Calculated properties

Crystal	Symmetry	System	Theory	Remark	Result
SiO$_2$ on (110) silicon	-	Si atom (bonded to 3 Si at 2.37 to 2.53 Å; 2.0 Å from the defect's centre; 3.0 Å into the Si from the interface) at a Si vacancy (charge 0; 4.8 Å into the Si from the interface) in a stack	hybrid DFT (HSE06)	one small model of the interface	Si IAO charge (ground state) -0.06 e
C on Te's site in free-standing monolayer 2H-MoTe2	-	-	rev-vdW-DF2	-	charge state with the lowest formation energy at midgap E$_F$ 0.00 e
a-Si$_3$N$_4$ surface bearing 4.3 NH$_2$ groups and 4.3 NH groups per nm²	-	inhibitor layer of imidazole (bound by imidazole → C3H3N2* + H*, opening a bond of the surface), 1.16 nm² cell	ωB97M-V//r2SCAN+rVV10	r2SCAN+rVV10 missed its lab check on layers' densities and losses; one more molecule would fit; one patch of a glass that a learned potential made; sensitive to the site; the slab has a lower form; this layer may not form	coverage at saturation, defined by site exhaustion or by further molecules gaining over 0.7 eV less than the first 1.7 molecules per nm²
gaseous ZrF4(py)⁻	-	doublet, anion of: tetrafluoro(pyridine)zirconium	ωB97X-D3(BJ)	-	ZPE 2.614 eV
amorphous indium gallium zinc oxide with an atomic ratio of In:Ga:Zn = 1:1:2	-	O atom (bonded to 3 In and 1 Zn at 1.98 to 2.30 Å), defect-free, quenched sample 4	HSE06 on r2SCAN geometries	such values missed their lab check; a learned potential made the glass	electric quadrupole coupling constant C_Q of the O-17 nucleus 3.57 MHz
an isolated pair of neutral O and Nb atoms	-	lowest electronic state found, the interaction energy over the bare nuclei's repulsion	scalar-relativistic r2SCAN	not checked against measurements	Coulomb screening factor for atoms 0.45 Å apart 0.0867; Coulomb screening factor for atoms 0.5 Å apart 0.0717; Coulomb screening factor for atoms 0.6 Å apart 0.0489; Coulomb screening factor for atoms 0.7 Å apart 0.0320; Coulomb screening factor for atoms 0.8 Å apart 0.0202; Coulomb screening factor for atoms 0.9 Å apart 0.0124
wurtzite GaN	P63mc	K on Ga's site, net spin 1 μB at charge -1 and 0 μB at charge -2	r2SCAN + one-dimensional multiphonon theory with HSE06 coupling	such values missed their lab check badly, and real capture can be far faster	direct multiphonon-emission cross section for conduction-band electron capture at 300 K, q = -1 1.4e-19 cm²
SiH$_3$N(CH$_3$)$_2$/RuSi(110) (CsCl-type, Ru/Si-terminated)	-	-	optB88-vdW//rev-vdW-DF2	the same calculation in rev-vdW-DF2 missed its lab check on binding energies	harmonic Gibbs free energy of adsorption at 10 Pa and 200 °C -0.49 eV; harmonic Gibbs free energy of adsorption at 10 Pa and 300 °C -0.20 eV; harmonic Gibbs free energy of adsorption at 10 Pa and 400 °C 0.10 eV
gaseous Ta(OEt)4⁻	-	singlet, anion of: tetraethoxotantalum	ωB97X-D3(BJ)	-	ZPE 7.621 eV
the reaction CCCHCC* → CCCCC* + H* on Al/Co-terminated CoAl(110)	-	-	harmonic transition-state theory on optB88-vdW//rev-vdW-DF2	the same calculation in rev-vdW-DF2 missed its lab check on barriers	decadic logarithm of the forward rate coefficient in s⁻¹ at 200 °C -3.2; decadic logarithm of the forward rate coefficient in s⁻¹ at 300 °C -0.3; decadic logarithm of the forward rate coefficient in s⁻¹ at 400 °C 1.7; 300 °C reverse rate constant per site at unit coverages, log10(k/s⁻¹) 4.2
an isolated pair of neutral F and Ni atoms	-	lowest electronic state found, relative to the separate atoms	scalar-relativistic ωB97M-V	not checked against measurements	interaction energy at a separation of 0.9 Å 50.89 eV; interaction energy at a separation of 1 Å 28.46 eV; interaction energy at a separation of 1.1 Å 14.49 eV; interaction energy at a separation of 1.2 Å 6.011 eV; interaction energy at a separation of 1.3 Å 1.024 eV; interaction energy at a separation of 1.4 Å -1.807 eV
Zn-Ti co-doped wurtzite GaN with 12.5% Zn and 12.5% Ti on the cation sites	-	stress-free, one quasi-random Ga36Zn6Ti6N48 cell, uniform polarization reversal through the layered hexagonal structure	r2SCAN+rVV10	not checked against measurements	ΔE$_{sw}$ (switching barrier) 330.7 meV per formula unit; E$_{reversed}$ − E$_{initial}$ (dopants fixed in place) -1.3 meV per formula unit; spontaneous polarization P$_s$ (half the switched charge along c) 130.9 μC cm⁻²
an isolated pair of neutral Ca and Ba atoms	-	lowest electronic state found, head-on collision, by centre-of-mass energy	scalar-relativistic MP2	not checked against measurements; less sure, as one determinant describes the pair poorly	closest-approach distance at 3 eV 2.505 angstrom
the gas-phase dissociative electron attachment e⁻ + Ge(NH2) → Ge + NH2⁻	-	-	CCSD(T)//ωB97X-D3(BJ)	not checked against measurements; an atom's spin-orbit lowering may be too small	thermochemical onset at 0 K 2.89 eV
single Mo adatom on TiN(111) with 1 ML of O occupying the sites of the next N layer	-	-	r2SCAN+rVV10	this method missed its lab check on metal adatoms; an idealized termination	adatom adsorption energy, E$_{ads}$ = E(slab+atom) − E(slab) − E(atom) -2.648 eV
isolated system of one neutral oxygen atom and one neutral molybdenum atom	-	lowest electronic state found, the interaction energy over the bare nuclei's repulsion	scalar-relativistic r2SCAN	not checked against measurements	Coulomb screening factor for atoms 1 Å apart 0.00714; Coulomb screening factor for atoms 1.1 Å apart 0.00396; Coulomb screening factor for atoms 1.2 Å apart 0.00178; Coulomb screening factor for atoms 1.3 Å apart 0.000299; Coulomb screening factor for atoms 1.4 Å apart -0.000679; Coulomb screening factor for atoms 1.5 Å apart -0.00129
a stack of α-In2Se3 (fourfold side down), α-In2Se3 (fourfold side up) and α-In2Se3 (fourfold side down) (bottom to top) in AbBcA CbAaC BcCaB stacking	-	sites lettered from the bottom, anions in capitals	rev-vdW-DF2	not checked against measurements	lattice parameter fixed to that of the isolated monolayer 4.057 angstrom; interlayer E$_{bind}$ (per interface) 16.49 meV Å⁻²; potential step ΔV (upper minus lower vacuum) -1186.3 mV; 2D sheet polarization normal to the plane (positive toward the top) -10.504 pC/m
Si2ON2	Cmc21	Zn on Si's site	DFT (r2SCAN)	this charge state isn't settled	zinc Bader net charge at a total defect charge of +2 1.24 e; zinc Bader net charge at a total defect charge of -2 1.24 e
Si$_{0.5}$Ge$_{0.5}$(100)-2×1 with 1 ML of H (one on every dimer atom)	-	Si atom (in SiH2; bonded to 2 H, and to Si and Ge of the surface) of reacted SiH2 (inserted into a surface Ge-Si bond), coverage 0.82 per nm²	HSE06 ΔSCF on r2SCAN+rVV10 geometries	not checked against measurements; one random arrangement of the alloy; other products may be lower	XPS chemical shift of Si 2p3/2 vs. Si bonded to 2 H in SiH$_2$(g) -3.83 eV
gas-phase dissociation WF5(SMe) → WF4(SMe) + F	-	-	ωB97M-V//ωB97X-D3(BJ)	not checked against measurements	D_0 4.03 eV
gas-phase dissociative electron attachment e⁻ + W(vinyl)F5 → WF5⁻ + C2H3	-	-	r2SCAN-D4//ωB97X-D3(BJ)	not checked against measurements	thermochemical onset at 0 K 0.43 eV
unsupported 6-cation-layer HfO$_2$ (-111) slab cleaved from the monoclinic P21/c phase	-	bare	r2SCAN+rVV10	the same calculation in HSE06 missed its lab check; the k-mesh can miss a band edge	ionisation energy from the bulk band edge (mean of both faces) 7.29 eV
periclase (MgO)	-	interstitial Cr atom (Cr$_{i}$)	hybrid DFT (HSE06)	a lower state may be missing; the guest may have taken a host atom's site; this method missed its lab check	highest thermodynamically stable charge state 3 e
gas-phase protolysis Ni(CH2CHCH2)Cp + HCl → Ni(CH2CHCH2)Cl + CpH	-	-	r2SCAN-D4 on a saddle from the learned potential OrbMol-v2	not checked against measurements; DFT didn't confirm this saddle	electronic energy of the singlet transition state relative to the separated reactants 50.3 kJ/mol